First-principles data

crystal, symmetry, system, theory, calculated smallest direct gap [eV], measured
hexagonal Si3N4 (silicon nitride), P63/m, "at 15 GPa, starting from the P63/m structure", HSE06@PBE, 6.258, "Si3N4 (c (cubic), Fd-3m) at ambient pressure: band gap = 4.8 eV"
hexagonal MoSeTe, P-6m2, -, PBE0@PBE, 1.816, -
orthorhombic Zn3CdTe4, Amm2, -, PBEsol, 0.903, -
rhombohedral ScGaN2, R-3m, -, GW (G₀W₀@PBE), 4.024, -
monoclinic Al5GaN6, Pm, -, PBE0@PBE, 5.148, -
orthorhombic Ti2ZrPb3O9, Pmm2, -, optB88-vdW, 2.192, -
Ga3P2As, P3m1, -, LDA, 1.267, -
monoclinic Sn8SSe7, Cm, in the Ge8SSe7 lattice, TASK, 0.355, -